Crystal & Symmetry & System & Method & Remark & Result \\
\hline
β-Si3N4 & P63/m & B on Si's site next to C on N's site, charge +1, spin 1/2, on the N site with 3 Si at a mean 1.73 Å, about C1 symmetry & HSE06 & - & spin population summed over all B atoms 0.01 electrons; spin population summed over all C atoms 0.75 electrons; spin population summed over all N atoms 0.18 electrons; spin population summed over all Si atoms 0.06 electrons \\
4H-silicon carbide & - & B–H defect pair (B_Si–H_i), 4H, charge state -1, S = 1/2, hexagonal Si site, approximately C_3v symmetry & r2SCAN on HSE06 geometries & - & spin population summed over all B atoms 0.34 electrons; spin population summed over all C atoms 0.24 electrons; spin population summed over all H atoms 0.03 electrons; spin population summed over all Si atoms 0.39 electrons \\
alpha-quartz SiO2 & P3221 & B on Si's site next to B on Si's site, charge -1, spin 1/2, about C1 symmetry & PBEsol on HSE06 geometries & - & spin population summed over all B atoms -0.02 electrons; spin population summed over all O atoms 1.01 electrons; spin population summed over all Si atoms 0.01 electrons \\
silicon-I & - & B–N defect pair (BSi–NSi), defect charge -1, electron spin 1/2, point symmetry close to C_3v & PBEsol on HSE06 geometries & sensitive to the k-mesh & spin population summed over all B atoms 0.24 electrons; spin population summed over all N atoms 0.03 electrons; spin population summed over all Si atoms 0.73 electrons \\
wurtzite gallium(III) nitride & - & B–vacancy defect pair (BGa–VGa), q = 0, S = 3/2, approximately C1 symmetry & PBEsol on HSE06 geometries & - & spin population summed over all B atoms -0.01 electrons; spin population summed over all Ga atoms 0.02 electrons; spin population summed over all N atoms 2.98 electrons \\